First-principles data

cubic palladium(II) selenide [Fm-3m] by rVV10 → enthalpy of formation -0.19 eV per atom
tetragonal Ba5AuZn4 [P4/mmm] by r2SCAN → enthalpy of formation -0.27 eV per atom
HfPdCdAl [F-43m] by MACE-MPA-0 (machine-learned potential) → enthalpy of formation -0.34 eV per atom
tetragonal Sn2PbBi2 [I4/mmm] by r2SCAN+SOC (remark: doubtful: it includes the strain energy of another functional's geometry) → enthalpy of formation 0.17 eV per atom
rhombohedral TiCuB [R-3m] by r2SCAN → enthalpy of formation -0.44 eV per atom
orthorhombic CoOBr [Pmmn] by HSE06 (remark: doubtful: it includes the strain energy of another functional's geometry) → enthalpy of formation -0.90 eV per atom
orthorhombic MgSc2SnN4 [Pmm2] by r2SCAN+SOC → enthalpy of formation -1.21 eV per atom
CrIr2 [Cm] by LDA (remark: doubtful: it includes the strain energy of another functional's geometry) → enthalpy of formation -0.19 eV per atom
monoclinic SnCd3Se4 [P2/c] by PET-OMat-S (machine-learned potential) → enthalpy of formation -0.47 eV per atom
trigonal PbCdSnTe3 [P3m1] by HSE06 → enthalpy of formation -0.37 eV per atom
Li2PbPH [Cmcm] by SevenNet-0 (machine-learned potential) (remark: doubtful: it relaxed to a cell whose proportions differ from the given one's by over 8%) → enthalpy of formation -0.23 eV per atom
rhombohedral KAlSnPbO6 [R3] by SCAN (remark: doubtful: it includes the strain energy of another functional's geometry) → enthalpy of formation -1.87 eV per atom
monoclinic Sn2TaTe6 [C2/m] by r2SCAN+rVV10 → enthalpy of formation -0.22 eV per atom
IrCu4Ag [P3m1] by HSE06 → enthalpy of formation 0.13 eV per atom
monoclinic Sr3Mg2Bi4 [C2/m] by PBEsol → enthalpy of formation -0.71 eV per atom
MgZn7O8 [P3m1] by PBEsol → enthalpy of formation -1.64 eV per atom
YZr2Au3 [P4/mmm] by OFR2 → enthalpy of formation -0.61 eV per atom
monoclinic In3PAsSb [Pm] by SOGGA (remark: doubtful: it includes the strain energy of another functional's geometry) → enthalpy of formation -0.08 eV per atom
orthorhombic CsRbHg4As2 [Pmm2] by HSE06 (remark: doubtful: it includes the strain energy of another functional's geometry) → enthalpy of formation -0.12 eV per atom
trigonal silver yttrium molybdate [P-3m1] by r2SCAN+rVV10 → enthalpy of formation -2.28 eV per atom
orthorhombic Cd3Be2Se4Te [Imm2] by PBEsol → enthalpy of formation -0.54 eV per atom
TiMnInC [P63mc] by SevenNet-0 (machine-learned potential) → enthalpy of formation -0.34 eV per atom
tetragonal BaTeSe2 [P4mm] by PET-OMat-S (machine-learned potential) → enthalpy of formation -1.04 eV per atom
rhombohedral Cd2Hg2STe3 [R3m] by PBEsol → enthalpy of formation -0.25 eV per atom